crystal & case & functional & remark & Arrhenius E_a for molecular desorption at 400 °C [eV] & log10 of the molecular desorption rate constant in s⁻¹ at 250 °C & log10 of the molecular desorption rate constant in s⁻¹ at 400 °C & log10 of the molecular desorption rate constant in s⁻¹ at 550 °C \\
\hline
W (110), bare & WCl5 adsorbed on a full inhibitor layer of butanethiol (bound by BuSH → C4H9S* + ½ H2; 6.1 per nm²), 1.48 nm² cell & transition-state theory on r²SCAN+rVV10 & not checked against measurements; the adsorbed precursor is ionized, so this holds only at about one per cell; with estimated vibrations & 1.03 & 7.0 & 9.2 & 10.6 \\